formula	space group	system	theory	result
In₂TeSe	Cm, no. 8	-2.4% uniaxial strain along [100], other dimensions held	HSE06@PBE	calculated minimum vertical band gap 0.895 eV
CoNi₄Si₁₀	I4/mmm, no. 139	+2% biaxial strain in the (001) plane, other dimensions held	DFT (PBE)	average nearest-neighbor distance 2.365 Å; shortest Si–neighbor distance in the first coordination shell 2.358 Å; distance from Si to its farthest first-shell neighbor 2.766 Å